DFT-HSE06 run on hexagonal La2O3, substitutional Sn on the La site (Sn(La)), charge -2, spin 1/2, about C1 symmetry, nucleus: O with 4 La at 2.34 to 2.58 Å, 3.46 Å from the atom with the most spin (remark: this charge is never the stable one) finished: p-projected spin magnetization within the atom's PAW sphere = 0.020 electrons
LAK on r2SCAN geometries run on Ge (Fd-3m) with Se on 1.56% of the Ge sites (6.8×10²⁰ cm⁻³), periodic array of neutral dopants, at the undoped r2SCAN lattice, no spin-orbit coupling, conduction band edge taken at L (remark: not checked against measurements; its carriers are neither clearly free nor bound) finished: energy separation of the Γ valley from the lowest conduction band minimum in the undoped crystal = 0.032 eV, dopant-induced change in the offset of the zone-center conduction valley from the band edge = -0.034 eV, energy above the CBM of the electron valley 0.81 of the way from the zone center to X, without doping = 0.301 eV